Calculated properties

- chlorine-covered α-cristobalite SiO₂(101) at 4.9 Cl atoms/nm², etch step (*O)3SiCl + HF(g) + H2O(g) → (*O)2SiClF + *OH + H2O(g) (HF breaking the Si-O back bond, with H2O as the proton's relay), lateral cell size: 1.63 nm²: HSE06-D3(BJ)//r²SCAN+rVV10 with a CCSD(T) cluster correction (remark: r2SCAN+rVV10 missed its lab check on barriers; a better way to the gas may need less) effective barrier (largest energy rise from an earlier to a later state along the pathway, including desorption) 1.31 eV
- fluorinated α-Al₂O₃ (0001) surface with an F coverage of 10.2 nm⁻², ligand transfer F* + HCl → Cl* + HF, which hands Cl to a top Al atom (originally bonded to 2 O and 2 F), in-plane supercell area: 1.37 nm2: rev-vdW-DF2//r²SCAN+rVV10 (remark: r2SCAN+rVV10 missed its lab check on barriers; a more strongly bound state lies off this path; no saddle was found; the starting site has a lower form) overall activation energy with desorption included, taken as the largest climb from any state to a later one 0.54 eV